{"compound": "thermal ALD of RuAl on Al-terminated RuAl(100) from Ru(tmm)(CO)3, then Al(N(CH3)2)3, then H2", "system": "doses: 10 Pa for 2 s then 100 Pa for 10 s then 100 Pa for 10 s, with 5 s purges, tmm: trimethylenemethane", "method": "a mean-field microkinetic model on rev-vdW-DF2 (worse than guessing on published processes)", "remark": "this model missed its lab check; growth from the precursor alone may be false; the model has no sink for the precursor's carbon, so any that stays limits growth; no growth of RuAl, with solid C favoured; that may be false, as this functional puts deposition too far uphill; the amount may depend on the film's assumed reach; the co-reactant alone keeps depositing its own metal; the cycles swing, perhaps falsely, and their mean is taken", "net Ru GPC at 300 °C [atoms/nm²]": 0.011}